With binary-encounter-Bethe (BEB) theory on Hartree-Fock orbitals with an ωB97M-V threshold, we obtain for gaseous GeMe(OH)2 (name: dihydroxo(methyl)germanium) (remark: this method missed its lab check) a total electron-impact ionization cross section at the peak of 9.39 Å².